When NbP (space group P63/mmc, hexagonal) (initially wurtzite) is calculated with PBE, the volume is 19 Å³/atom. We ran PET-OMat-S (machine-learned potential) on Li2ScVRh4 (space group R-3m) (remark: without LO-TO splitting) and found that its top optical phonon is 433 cm-1.